First-principles data

At the r2SCAN meta-GGA level, NbSn4 [P4/mmm, No. 123] shows a largest atom-resolved magnetic moment of 0.44 Bohr magnetons, a magnetic polarization J of 0.00 T, an abs(P(E_F)) of 0.0 % and a ferromagnetic stabilization energy relative to the lowest competing magnetic order of -24 meV per magnetic atom.